DFT results

Q: What does GGA-PBEsol give for an ordered Hf0.5Ti0.5GeSi(100) slab (C2) (6.5 Å slab) (remark: doubtful)?
A: The DOS near EF (about ±0.2 eV) is 0.579 states/eV per atom.

Task: estimate the GGA-PBE result for a (001)-oriented slab of ScS (approx. thickness 8 Å, In instead of the outermost Sc).
Answer: DOS near EF (about ±0.2 eV) 0.921 states/eV per atom

Q: What does r²SCAN give for a Cu2Al3(010) slab (C2/m) (4.4 Å slab)?
A: The DOS near EF (about ±0.2 eV) is 0.366 states/eV per atom.

Task: estimate the GGA-PBE result for a La2Pd4CdPb(10-10) slab (P-3m1) (4.0 Å slab).
Answer: DOS near EF (about ±0.2 eV) 0.749 states/eV per atom

Q: What does GGA-PBE give for the (0001) surface of hcp Ni (P63/mmc) (8.2 Å film)?
A: The DOS near EF (about ±0.2 eV) is 2.051 states/eV per atom, the spin polarization near the Fermi level is -83.06 % and the largest local magnetic moment (spin contribution) is 0.709 μB.

Q: What does GGA-PBEsol give for a fluorite-type PtIn2(111) slab (3.7 Å slab) (remark: doubtful)?
A: The DOS near EF (about ±0.2 eV) is 0.659 states/eV per atom.

Task: estimate the LDA result for a 2D sheet of TiSeTe (P3m1) (1L).
Answer: DOS near EF (about ±0.2 eV) 0.461 states/eV per atom

Task: estimate the r²SCAN+SOC result for ZrTa2C3 (P-3m1).
Answer: DOS near EF (about ±0.2 eV) 0.274 states/eV per atom

Task: estimate the GGA-PBE result for a γ-MoNi3(100) slab (8.3 Å slab).
Answer: DOS near EF (about ±0.2 eV) 0.865 states/eV per atom

Q: What does rev-vdW-DF2 give for a 2D sheet of TiSnTaS6 (R3) (2 monolayers)?
A: The DOS near EF (about ±0.2 eV) is 0.205 states/eV per atom.

Q: What does GGA-PBE give for a SrFe2As2(100) slab (I4/mmm) (6.0 Å slab)?
A: The DOS near EF (about ±0.2 eV) is 0.873 states/eV per atom, the spin polarization near the Fermi level is -12.52 % and the largest local magnetic moment (spin contribution) is 2.214 μB.

Task: estimate the LDA result for a C40 VSi2(0001) slab (P6_222) (8.4 Å slab).
Answer: DOS near EF (about ±0.2 eV) 0.780 states/eV per atom, spin polarization near the Fermi level -2.49 % and largest local magnetic moment (spin contribution) 0.870 μB

Q: What does GGA-PBEsol give for the (11-20) surface of TiHfCN (R3m) (9.5 Å film)?
A: The DOS near EF (about ±0.2 eV) is 0.406 states/eV per atom.

Task: estimate the GGA-PBE result for a ZrMoP(10-10) slab (P-62m) (6.0 Å slab) (remark: doubtful).
Answer: DOS near EF (about ±0.2 eV) 0.618 states/eV per atom

Q: What does PBE+D4 give for CuSe (F-43m)?
A: The DOS near EF (about ±0.2 eV) is 0.811 states/eV per atom and the mean Fermi velocity ⟨vF⟩ is 5.243 10⁵ m/s.

Q: What does GGA-PBE give for a TaW(010) slab (Cmmm) (6.9 Å slab)?
A: The DOS near EF (about ±0.2 eV) is 0.955 states/eV per atom.

Q: What does GGA-PBE give for a (0001)-oriented slab of WSi2 (approx. thickness 9 Å, Cu instead of the outermost Si)?
A: The DOS near EF (about ±0.2 eV) is 0.711 states/eV per atom.

Task: estimate the GGA-PBE result for the (001) surface of MoP4 (C2/c) (10.8 Å film).
Answer: DOS near EF (about ±0.2 eV) 0.293 states/eV per atom

Task: estimate the GGA-PBEsol result for a WTiO4(100) slab (Pmma) (7.9 Å slab).
Answer: DOS near EF (about ±0.2 eV) 0.242 states/eV per atom

Q: What does PW91 give for the (100) surface of TiNbSi2 (Immm) (5.4 Å film)?
A: The DOS near EF (about ±0.2 eV) is 0.910 states/eV per atom.

Q: What does revPBE give for a FeB(001) slab (Pnma) (4.0 Å slab)?
A: The DOS near EF (about ±0.2 eV) is 0.379 states/eV per atom, the spin polarization near the Fermi level is -34.24 % and the largest local magnetic moment (spin contribution) is 2.279 μB.

Task: estimate the GGA-PBEsol result for a (11-20) film of In2PAs (about 10 Å thick ({110} on the underlying cubic axes), with Al for the outermost In).
Answer: DOS near EF (about ±0.2 eV) 0.468 states/eV per atom

Task: estimate the PBE+D3(BJ) result for a sheet of ZrSnS2Se2 (Cm) (1 layer).
Answer: DOS near EF (about ±0.2 eV) 0.145 states/eV per atom

Q: What does WC+SOC give for a (0001)-oriented slab of Ag (approximately 7 Å thick)?
A: The DOS near EF (about ±0.2 eV) is 0.300 states/eV per atom.